Calculated properties

FeNi6Ge (#123), uniaxial [001] strain of -0.8% by PBEsol -> unit cell dimension a 3.524 angstrom, unit-cell parameter c 6.943 angstrom, mass per unit volume 9.255 g cm⁻³, mean NN distance 2.463 angstrom, d_min(Ge–first shell) 2.492 angstrom, d_max from Ge to its first coordination shell 2.494 angstrom
Mg4Cd2STe5 (P3m1) by optB88-vdW (remark: doubtful: it includes the strain energy of another functional's geometry) -> formation enthalpy -0.75 eV per atom
Fe8PtNi (P3m1) by PBEsol -> cell volume per atom 11.9 Å³/atom
C5H6IN3O2 (#19), under 2 GPa by r²SCAN+D4+SOC -> conduction-band effective mass 3.72 m0